Computed values

the first transition state in the aqueous cleavage of the Si-N bond of Si(NHSiH3)(OH)2-NHSiH3 (a cluster model of silicon nitride) by HF with HCl, 3 further explicit waters, etchant at 1 mol/L, its parts already together, associative path; at this point: Si-F forms and 3 H transfers
functional: B3LYP-D4/C-PCM
d(Si–N) for the bond to the leaving group: 1.847 Å
imaginary frequency magnitude: 165 cm-1
length of the partially formed Si-F bond: 2.426 Å
angle of the bond being formed to the leaving-group bond: 175 degrees

alpha-Al2O3, Ge_{Al}-Zn_{Al} pair, most stable geometry for each charge state
functional: DFT-HSE06
remark: the pair may not be bound; not checked against measurements
ΔV_rel (q = -2, E_F = E_V): 18.6 Å3
relaxation volume at charge -2, Fermi level at the bottom of the conduction band: 2.2 Å3
biaxial strain coefficient of the formation energy ((001) plane, tensile strain positive) in charge state -2, Fermi energy at the valence-band maximum: -738 meV/%
strain derivative of the defect formation energy for uniaxial stress along [100] (tensile strain positive), charge state -2, E_F at the VBM, minimum over defect orientations: -291 meV/%
upper limit over orientations of the formation energy vs. tensile strain slope, uniaxial stress along [100], charge -2, Fermi energy at the valence band edge: -242 meV/%

product complex of the gas-phase protolysis Nb((CH3)3CN)(N(CH3)2)3 + CH3OH → Nb((CH3)3CN)(N(CH3)2)2(CH3O) + HN(CH3)2, spin multiplicity 1
functional: PBE0-D3(BJ)//ωB97X-D3(BJ)
remark: not checked against measurements
H − H(separated reactants) at 298 K: -98.7 kJ mol⁻¹

amorphous AlOF model, ligand transfer F* + B(CH3)3 → CH3* + BF(CH3)2, which hands CH3 to a top Al atom (originally bonded to 4 F and 2 O), 1.39 nm² surface cell
functional: ωB97M-V//r²SCAN+rVV10
remark: r2SCAN+rVV10 missed its lab check on barriers; includes a rearrangement after desorption; one site of one small amorphous model; the starting site has a lower form
effective activation energy E_a,eff (largest uphill climb from any state to a later one, desorption included): 1.54 eV

L10 TiAl(101) / 7.2 Cl atoms per nm² / L10 TiAl(101) junction, stacking from bottom to top, close-packed rows parallel, leads aligned
functional: r²SCAN + Landauer transport
remark: this method missed its lab check on sharp joins of pure metals; an idealized interface; may not be converged; its magnetic state is unsure; a lower structure may exist
average reflection probability for electrons incident from the lower TiAl: 73.6 %
mean reflection probability, electrons incident from upper TiAl: 71.6 %
ballistic Landauer conductance per unit area: 0.1420 ×10¹⁵ S/m²

initially clean Al(111) surface with Cl at a coverage of 10.9 × 10¹⁴ cm⁻², recoil ejection of AlCl from the surface, kick along the outward normal to the group fragment of 1 Al and 1 Cl as a whole with ligands that it shared with its neighbours, which has 7 Al-Al and 1 Cl-Al bonds to the surface and whose Al lies 5.66 Å below the highest atom, 0.83 nm² cell at 0 K
functional: RPBE on r²SCAN geometries
remark: the same calculation in r2SCAN missed its lab check on differences between elements' cohesive energies
frozen-atom removal energy (to take neutral fragment of 1 Al and 1 Cl far away with every atom frozen): 1.62 eV

a shorted capacitor of polar (Pca21) Hf0.5Zr0.5O2 (001) between Ti-ended TiN(111) electrodes, 8 cation planes thick, ordered alloy, rock-salt TiN strained to fit the film, abrupt single-domain model, polarization counted from cubic fluorite, with Sc in place of all the outermost cations and 1/2 O removed for each outermost cation at its top interface, polarized away from the top interface, at the interface that the polarization points away from
functional: r²SCAN+rVV10
remark: not checked against measurements; the film became distorted at an interface; the film reconstructed here
number of contacts from film O to electrode Ti, normalized by interface area: 15.1 per nm²
min. contact length (film O to electrode Ti): 2.03 Å
average length of interfacial contacts between O atoms of the film and Ti atoms of the electrode: 2.12 Å
number of contacts from film Sc to electrode Ti, normalized by interface area: 24.0 per nm²
min. contact length (film Sc to electrode Ti): 2.94 Å
average length of interfacial contacts between Sc atoms of the film and Ti atoms of the electrode: 3.40 Å

substitutional scandium impurity on a host site 2.2 Å below the stepped (211) face of rhodium
functional: BEEF-vdW on rescaled rev-vdW-DF2 geometries
remark: the same calculation in rev-vdW-DF2 missed its lab check on pure metals
Sc-for-Rh substitution energy vs. solid scandium and rhodium: -2.47 eV
E_seg (vs. equivalent site 4.5 Å deep, negative when this site is preferred): -0.50 eV

amorphous multicomponent oxide with In, Ga and Zn cations in a mole ratio of 2:3:1, H atom (of a hydroxyl; nearest O at 0.975 and 1.94 Å; its O has Ga at 1.88 Å (which has 4 O), In at 2.15 Å (6 O)) at interstitial H (charge +1; as a hydroxyl; nearest metals Ga at 2.4 Å, Ga at 2.6 Å, In at 2.7 Å, Ga at 2.8 Å and Ga at 3.0 Å)
functional: DFT-r2SCAN
remark: such values missed their lab check, which had only other elements; a learned potential made the glass
²H quadrupolar coupling constant (C_Q): 0.259 MHz
EFG asymmetry parameter η: 0.08

rutile SnO2 (P42/mnm, no. 136), point defect P_{O}, net magnetization 0 μB (q = +7), 1 μB (q = +6), metastable geometry for q = +6
functional: DD-r²SCAN
remark: it has rearranged away from the named sites; one charge is never the lowest (negative U); an unsure charge correction; such values missed their lab check
Franck–Condon shift d_FC in charge state +7, from the geometry of charge state +6: 1.06 eV
Huang-Rhys parameter for charge state +7, from the relaxed geometry of charge state +6: 38
effective vibrational energy ħΩ of the charge +7 state along the +7/+6 configuration coordinate: 22 meV
effective vibrational energy ħΩ of the charge +6 state along the +7/+6 configuration coordinate: 20 meV
emission FWHM at 0 K for hole capture in charge state +6: 0.48 eV

Co (Fm-3m), in shear on (111) along [11-2], other stresses relaxed
functional: DFT-PBEsol
strain energy at 1.4% shear strain: 0.6 meV atom⁻¹
strain energy at 3.5% shear strain: 3.4 meV atom⁻¹
strain energy at 7% shear strain: 12.1 meV atom⁻¹

subsurface interstitial F under the Si/Ti-terminated TiSi(210) surface, axes b < c < a, 1.0 F atoms/nm², most stable site 2.15 to 4.3 Å deep
functional: RPBE on rescaled rev-vdW-DF2 geometries
remark: the same calculation in rev-vdW-DF2 missed its lab check on pure metals
absorption energy of fluorine with respect to gaseous HF minus half a molecule of H2 (negative values are exothermic): 2.28 eV
energy relative to the F adatom: 3.57 eV

Re-doped In2O3 (Ia-3, 9.5×10²⁰ cm⁻³, 3.12% of In sites substituted), periodic supercell, dopant charge state q = 0, site next to 6 O, undoped r2SCAN cell parameters, site point group -3, SOC not included
functional: HSE06 on r²SCAN geometries
remark: not checked against measurements
calculated VBM-referenced mean energy of the in-gap impurity band (IB) for majority spin: 1.33 eV
calculated onset of the in-gap majority-spin impurity band (VBM set to zero): 1.19 eV
calculated majority-spin in-gap impurity band maximum above the valence band edge: 1.39 eV
occupied fraction of the impurity-derived majority-spin gap states: 100 %
Re-projected weight of the in-gap impurity band (majority spin): 64 %
weight of the majority-spin in-gap impurity band on the neighbors of Re: 20 %

the aqueous oxidation of the Si-Si bond of Si(OH)2-Si on an edge of a ten-atom cage cut from silicon and capped with H, as on a (100) face (a cluster model of silicon) by H2O2 with HF, 3 further explicit waters, etchant at 1 mol/L, its parts already together, multistep oxidation
functional: ωB97M-V/SMD//B3LYP-D4
remark: this method missed its lab check; the change with temperature is unreliable
Gibbs energy of activation at 80 °C taken as the largest increase from the reactants or any preceding minimum: 97.2 kJ mol⁻¹
log10 of the per-bond transition state theory rate in s⁻¹ at 80 °C with 1 M preformed etchant complex: -1.5

quartz (SiO2) (P3221, no. 154), N_{O}-Na_{i} pair, charge -1, spin 1/2, about C1 symmetry, nucleus: Na with 3 O at 2.25 to 2.27 Å and 1 N at 2.28 Å, part of the defect, 2.8 Å from the atom with the most spin
functional: r²SCAN on HSE06 geometries
remark: this charge is never the stable one; the isotropic part lacks core polarization
a_iso(²³Na): 97.2 MHz
anisotropic ²³Na hyperfine constant b (A∥ = a + 2b): 8.10 MHz

amorphous multicomponent oxide with In, Ga and Zn cations in a mole ratio of 3:2:1, In atom (bonded to 6 O; 3.19 Å from the defect) at an O vacancy holding one H (charge +1; as H on metal; the missing O was bonded to 1 Ga and 3 Zn; nearest metals Ga at 1.8 Å, Zn at 2.1 Å, Zn at 2.4 Å, Zn at 2.5 Å and In at 3.2 Å)
functional: DFT-r2SCAN
remark: not checked against measurements; a learned potential made the glass; without the cell's charged background, about 0.2 eV higher per unit of positive charge; with the core hole its sign may differ
initial-state In 1s core-level binding energy shift relative to the In average in the defect-free film: 0.11 eV
initial-state In 1s core-level binding energy shift relative to the same atom in the defect-free structure: 0.08 eV

reaction Al(N(CH3)2)(EtCp)* → Al(EtCp)* + N(CH3)2* on Al-terminated Ni2Al3(10-11)
functional: optB88-vdW//rev-vdW-DF2
remark: this method puts whole depositions too far uphill
ΔE_rxn (species adsorbed separately): 0.00 eV

p(2×2) asymmetric-dimer model of clean Si(100), one impact of a neutral 25 eV Ar atom, incident at 75° from the normal, on a line that passes 0.90 Å from Si at the top and 1.96 Å from Si 0.7 Å below the top, slab at 0 K
functional: r²SCAN molecular dynamics
remark: one trajectory, not a mean
maximum depth d_max of Ar below the topmost host atom (negative above it): -1.54 Å
minimum projectile–Si separation during the impact: 1.85 Å
largest recoil energy imparted to any one silicon atom of the target: 2.56 eV

ligand redistribution Si(CH3)2(OCH3)2(g) + Al(CH3)3(g) → Si(CH3)3(OCH3)(g) + Al(CH3O)(CH3)2(g)
functional: ωB97X-D3(BJ)
d(Si-O) for the reacting bond of reactant 1: 1.65 Å
MBO(Si–O) for the reacting bond in the first reactant: 1.15
Si partial charge in the first reactant (Hirshfeld scheme): 0.47 e
R_Al–C (reacting bond in reactant 2): 1.96 Å
second-reactant Mayer bond order for the Al–C bond that undergoes reaction: 1.05
Hirshfeld atomic charge q(Al) in the second reactant: 0.59 e

MgZn3Se4 (P-43m), Nb on Zn's site, an ordered alloy, in the growth that favours it most, with chemical potentials relative to the elements of -0.35 eV for Nb and -0.17 eV for Zn
functional: r²SCAN with HSE06 band edges
remark: not checked against measurements
formation energy in the +2 charge state with the Fermi level at the valence band maximum: -0.43 eV
formation energy in the +1 charge state with the Fermi level at the valence band maximum: 0.29 eV
formation energy in the 0 charge state with the Fermi level at the valence band maximum: 2.65 eV
formation energy in the -1 charge state with the Fermi level at the valence band maximum: 5.73 eV
formation energy in the -2 charge state with the Fermi level at the valence band maximum: 8.75 eV
energy of defect formation with the Fermi level at the gap centre: 1.61 eV

amorphous-phase ZrSiO4, reaction Si-O + H2 → Si-H + H-O of one molecule with one Si-O bond, scission of one typical 1.67 Å bond, first shell of attacked Si: 4 O, of departing O: 1 Si + 2 Zr, O-centered angles involving this bond 126° and 129°
functional: transition-state theory on r²SCAN+rVV10
remark: not checked against measurements; a learned potential made the glass; may be several orders of magnitude too high; the search is unsure in glasses with a metal; no tunnelling or back reaction
log₁₀ of the pseudo-first-order rate constant per bond in s⁻¹, in equilibrium with gas at 1 bar and 25 °C: -36.3

wurtzite GaN, Ca_{Ga}-S_{N} pair, charge 0, atom: Ga with 3 N at 1.91 to 1.93 Å and 1 S at 2.23 Å, 2.2 Å from the defect
functional: HSE06 ΔSCF on r²SCAN geometries
remark: such values missed their lab check, which had only other elements
Ga 2p core-electron binding energy shift (ΔCEBE) relative to the pristine lattice: 0.38 eV

ruthenium-containing Σ = 7 (321)[-111] symmetrical tilt boundary in body-centred cubic Mo, substitutional (Mo replaced), solute loading 2.69 atoms per nm²
functional: PBEsol + Landauer transport
remark: the same calculation in r2SCAN missed its lab check on pure metals' clean boundaries; the solute changed the boundary's structure; may not be converged
solute-induced increase in specific grain boundary resistance: 0.062 fΩ m²
specific resistance: 0.801 fΩ m²
⟨R⟩, average electron reflection probability: 49.7 %
ballistic Landauer conductance per unit area: 0.6200 ×10¹⁵ S/m²

aminated monoclinic HfO2(001), with 3.8 bridging NH2 and 3.8 bridging OH per nm², F atom (bonded to 2 Hf of the surface) of reacted NF3 (split into F2N (on N) and F (on Hf)), coverage 0.95 per nm²
functional: PBEsol ΔSCF on r²SCAN+rVV10 geometries
remark: its lab check passed, but had no case like this; the surface is metastable, as it has a lower form; other products may be lower
F 1s binding energy (referenced to the vacuum level of the adsorbate-free surface, calibrated to one measured line): 689.23 eV

amorphous Al2O3 between TiN(001) electrodes with 5.2 more O per nm², Al atom (bonded to 3 O at 1.75 to 1.86 Å and 1 N at 1.83 Å; bonded to the added N; 2.9 Å into the amorphous Al2O3 from the electrode's outer plane) at N on O's site (1.9 Å into the amorphous Al2O3 from the electrode's outer plane) in a stack
functional: LAK ΔSCF on r²SCAN geometries
remark: atoms' shifts narrowly missed their lab check; one small model of the interface; the stack has a lower, rebuilt form; the frozen core made Al's shifts 12% off in test molecules
ΔE_B(Al 2p) relative to the same atom in the defect-free system: -0.68 eV

Sb2Te3, recoil event initiated on the antimony sublattice, Bi2Te3-type, 6 Te nearest neighbours, 140 atoms, 0 K, lattice fixed at r2SCAN+rVV10, PKA launched about 3° off [000-1], 49° away from a bonded neighbour, passing 2.3 Å from the Sb atom lying 4.0 Å ahead
functional: r²SCAN molecular dynamics
maximum displacement of the primary knock-on atom after a recoil of 4.8 eV: 1.87 Å
maximum displacement of the primary knock-on atom after a recoil of 5.26 eV: 2.04 Å
maximum displacement of the primary knock-on atom after a recoil of 5.76 eV: 2.82 Å
maximum displacement of the primary knock-on atom after a recoil of 6.91 eV: 3.34 Å

reaction Ru(CH2CHCHCH2)(PhEt)* → Ru(CH2CHCHCH2)* + PhEt* on Ru(10-15) precovered with 5.9 O per nm², 1.69 nm² cell, PhEt: ethylbenzene
functional: optB88-vdW//rev-vdW-DF2
remark: the same calculation in rev-vdW-DF2 missed its lab check on clean surfaces' barriers; the layer rearranges into a higher form than its reference, and a lower one may exist; the search may have missed a lower arrangement of the layer; a lower path, on which other bonds change too, may exist; the clean surface's value is doubtful; only an estimate, as no saddle converged
change in transition-state energy from the clean surface, with both energies relative to the gas: 1.77 eV

bare cubic TaN(100), distorted, C atom (bonded to 3 H and S) of intact adsorbed MeSH, coverage 0.65 per nm²
functional: r²SCAN+rVV10
remark: the thin slab distorts; the surface is metastable, as it has a lower form
C–H bond length: 1.09 Å
C–S bond length: 1.81 Å
height relative to the topmost heavy atom of the surface before adsorption: 2.6 Å

vacuum-separated Hf0.5Zr0.5O2 (211) slab containing 5 cation planes and constructed from the antipolar orthorhombic structure (space group Pbca), top and bottom each with 4 NH instead of O per 90 Å² cell, alternating atomic layers of Hf and Zr, (hkl) in the 10.0 × 5.2 × 5.1 Å setting
functional: PBEsol on r²SCAN+rVV10 geometries
remark: not checked against measurements
E_surf (mean of both faces, relative to the crystal and free NH3 and H2O at 0 K): 1.93 J/m2
relative energy ΔE with the bulk m-phase (P21/c) and isolated NH3 and H2O at 0 K as reference states: 584.0 meV per cation
bulk energy difference ΔE, parent phase minus monoclinic (P21/c) phase: 40.9 meV per cation
total-energy change per substitution of NH for O on the bare film, with uptake of NH3 and release of H2O (negative when energetically favoured): 0.965 eV

gas-phase TS for protolytic formation of TaH2F3 from TaHF4 and H2 with release of HF, S = 0 pathway
functional: ωB97X-D3(BJ)
imaginary frequency magnitude: 319 cm-1
bond length d_Ta–H of the additional bond between the two reacting species: 2.13 Å
Mayer bond index of the additional Ta–H bond joining the two reactants: 0.16
total Hirshfeld charge of the reactant 1 fragment: -0.05 e

InAl3As4 (P-43m), P on Al's site, an ordered alloy
functional: G0W0 from r²SCAN + r²SCAN relaxation energies
remark: not converged with the cell's size; not checked against measurements
(+2/+1) CTL above the VBM: 0.88 eV
(+1/0) CTL above the VBM: 1.20 eV
(0/-1) CTL above the VBM: 1.90 eV

C interface diffusion at the Cu(111) ∥ TaN(0001) CSL interface (WC-type TaN, N termination), surface cell ratio 4:3, misorientation 30°, ε1 = -0.6% and ε2 = -0.6% in TaN
functional: DFT-r2SCAN
remark: this method missed its lab check; an idealized interface
sum of migration energy along [-101] and any defect formation energy: 1.39 eV
sum of migration energy along [1-21] and any defect formation energy: 1.39 eV
minimum activation energy over directions, referenced to bulk diffusion: 0.23 eV
activation energy in the easiest direction minus the bulk value, plus the segregation energy: -0.10 eV